Simulation summary

We ran r²SCAN+rVV10 on a supported Re_5 cluster on a single layer of MoS2 (most favorable stacked or standing-up configuration) and found that its d_min(Re-Re) in the cluster is 2.24 Å, its distance to the nearest surface S atom is 2.25 Å, its Bader net charge on the supported cluster (positive = electron-deficient) is 1.51 e, its cluster net spin magnetic moment from Hirshfeld analysis is 0.5 Bohr magnetons and its adhesion energy of the cluster to the support, without cluster relaxation energy (positive = attractive) is 7.15 eV.
When Re6 cluster adsorbed on the bare theta-TaN(0001) surface with Ta termination (most favorable stacked or standing-up configuration) is calculated with DFT (PBEsol), the d_min(Re-Re) in the cluster is 2.40 Å, the distance to the nearest surface Ta atom is 2.50 Å, the Bader net charge on the supported cluster (positive = electron-deficient) is -2.27 e, the cluster net spin magnetic moment from Hirshfeld analysis is 0.0 Bohr magnetons and the adhesion energy of the cluster to the support, without cluster relaxation energy (positive = attractive) is 21.67 eV.
When a cluster of 2 rhenium atoms on hydroxylated monoclinic HfO2(-111) with 2.3 terminal OH per nm² and 2.3 bridging OH per nm² (lowest-energy configuration found, surface reaction allowed) is calculated with r²SCAN+rVV10 (remark: it reacts with the surface, and a lower structure may well be missing), the d_min(Re-Re) in the cluster is 2.22 Å, the distance to the nearest surface O atom is 1.94 Å, the Bader net charge on the supported cluster (positive = electron-deficient) is 0.43 e, the cluster net spin magnetic moment from Hirshfeld analysis is 0.2 Bohr magnetons and the adhesion energy of the cluster to the support, without cluster relaxation energy (positive = attractive) is 4.76 eV.
We ran r²SCAN+rVV10 on a 6-atom Re cluster on bare TiC(100) (lowest heaped or upright form) and found that its d_min(Re-Re) in the cluster is 2.37 Å, its distance to the nearest surface C atom is 1.92 Å, its Bader net charge on the supported cluster (positive = electron-deficient) is 0.48 e, its cluster net spin magnetic moment from Hirshfeld analysis is 1.2 Bohr magnetons and its adhesion energy of the cluster to the support, without cluster relaxation energy (positive = attractive) is 16.73 eV.